Calculated properties

| formula | space group | functional | a-axis length [Å] | b [Å] | c-axis lattice parameter [Å] | crystal density [g cm⁻³] | average nearest-neighbor distance [Å] | β (conventional cell) [°] |
|---|---|---|---|---|---|---|---|---|
| monoclinic In$_4$SiO$_8$ | C2/m, #12 | DFT (r2SCAN) | 13.23 | 3.191 | 10.10 | 6.040 | 1.965 | 127.5 |